formula  space group  functional  ħω_p [eV]  square root of the mean-square Fermi velocity [×10⁵ m/s]  ρ_0λ product [×10⁻¹⁶ Ω m²]
PdPt6Cu  Fm-3m  r2SCAN meta-GGA  6.70  4.49  5.78